DFT results

fluorinated monoclinic HfO2(001), with 7.6 bridging F per nm², recoil ejection of O from the surface, outward normal impulse on the oxygen atom, bound to the surface via 3 hafnium neighbors and recessed 1.71 Å from the highest atom, 1.06 nm² simulation cell at 0 K; r²SCAN molecular dynamics (remark: not checked against measurements); estimated kinetic energy remaining in the outward motion of O once free of the surface, given a recoil of 12.16 eV: 0.40 eV; estimated kinetic energy remaining in the outward motion of O once free of the surface, given a recoil of 14.27 eV: 2.92 eV
initially bare TiN(100), then modified (N replaced by 2 O: 5.6 per nm²), recoil ejection of O from the surface, kick along the outward normal to the O atom, which has 2 O-Ti bonds to the surface and lies 0.02 Å below the highest atom, 0.71 nm² cell at 0 K; r²SCAN molecular dynamics (remark: not checked against measurements); estimated kinetic energy remaining in the outward motion of O once free of the surface, given a recoil of 11.93 eV: 1.12 eV